Calculated properties

Formula	Symmetry	System	Theory	Remark	Result
hydroxylated monoclinic HfO2(-111), with 2.3 terminal OH and 2.3 bridging OH per nm²	-	F atom (bonded to C; one of 5 alike) of intact adsorbed hexafluoroacetylacetone (enol), coverage 0.76 per nm²	PBEsol ΔSCF on r2SCAN+rVV10 geometries	not checked against measurements; at best metastable, as a reacted form is lower; a bond of the surface opens	core-level F 1s binding-energy shift (relative to F bonded to C in gaseous Hhfac, 1.34 Å from its heavy neighbour) -1.01 eV
zinc-blende SiGe	F-43m, no. 216	F in an interstitial position paired with H in an interstitial position, an ordered alloy, charge 0, atom: F with 1 Si at 1.71 Å, part of the defect	HSE06 ΔSCF on r2SCAN geometries	such values missed their lab check, which had only other elements; one k-point can split like atoms by about 0.3 eV	core-level F 1s binding-energy shift (relative to interstitial F at charge -1) 1.41 eV